Computed values

[CCSD(T)//ωB97X-D3(BJ)] gas-phase dissociative electron attachment e⁻ + nBuSH → nBu + SH⁻, parent molecule: 1-butanethiol (remark: not checked against measurements): 0 K thermochemical threshold energy = 0.87 eV
[r2SCAN-D4//ωB97X-D3(BJ)] gas-phase dissociative electron attachment e⁻ + Mo(NtBu)(NH2)2 → Mo(NtBu)(NH2)⁻ + NH2 (remark: not checked against measurements; a ground state's spin is unsure): 0 K thermochemical threshold energy = 2.68 eV
[r2SCAN-D4//ωB97X-D3(BJ)] ion-pair production in the gas phase (e + CHF2CN → CHF2⁺ + CN⁻ + e), parent molecule: difluoroacetonitrile (remark: not checked against measurements): 0 K thermochemical threshold energy = 9.64 eV
[B2GP-PLYP-D3(BJ)//ωB97X-D3(BJ)] the gas-phase dissociative ionization e⁻ + Fe(dmbd)(CO)2 → Fe(dmbd)(CO)⁺ + CO + 2 e⁻, dmbd: 2,3-dimethylbutadiene (remark: not checked against measurements; a ground state's spin is unsure; spin-contaminated): 0 K thermochemical threshold energy = 7.40 eV
[CCSD(T)//ωB97X-D3(BJ)] the gas-phase dissociative ionization e⁻ + YBr3 → YBr2 + Br⁺ + 2 e⁻ (remark: not checked against measurements): 0 K thermochemical threshold energy = 16.32 eV
[B2GP-PLYP-D3(BJ)//ωB97X-D3(BJ)] gas-phase dissociative ionization e⁻ + [GaH3]2 → GaH3⁺ (as loosely held pieces) + GaH3 + 2 e⁻ (remark: not checked against measurements): 0 K thermochemical threshold energy = 11.20 eV
[B2GP-PLYP-D3(BJ)//ωB97X-D3(BJ)] the gas-phase dissociative electron attachment e⁻ + ZrF4(AsH3) → ZrF3(AsH3)⁻ + F (remark: not checked against measurements): 0 K thermochemical threshold energy = 5.99 eV
[B2GP-PLYP-D3(BJ)//ωB97X-D3(BJ)] gas-phase dissociative ionization e⁻ + Zr(NMe2)(OH)2 → Zr(NMe2)(OH) + OH⁺ + 2 e⁻ (remark: not checked against measurements; a ground state's spin is unsure): 0 K thermochemical threshold energy = 18.72 eV
[CCSD(T)//ωB97X-D3(BJ)] gas-phase reaction e + P(CF3) → CF3⁺ + P + 2e (remark: not checked against measurements): 0 K thermochemical threshold energy = 11.58 eV
[ωB97M-V//ωB97X-D3(BJ)] the gas-phase dissociative ionization e⁻ + Me2S2 → CH3SSCH2⁺ (rearranged) + H + 2 e⁻, parent molecule: dimethyl disulfide (remark: not checked against measurements): 0 K thermochemical threshold energy = 10.80 eV
[CCSD(T)//ωB97X-D3(BJ)] gas-phase ion-pair formation e⁻ + ZnCl(OEt) → ZnCl⁻ + OEt⁺ (rearranged) + e⁻ (remark: not checked against measurements): 0 K thermochemical threshold energy = 7.90 eV
[ωB97M-V//ωB97X-D3(BJ)] gas-phase dissociative ionization e⁻ + Ni(C2Me2)(CO)2 → Ni(C2Me2)(CO)⁺ + CO + 2 e⁻, C2Me2: 2-butyne (remark: not checked against measurements; far from the other functionals; the double hybrid and the other functionals disagree): 0 K thermochemical threshold energy = 7.92 eV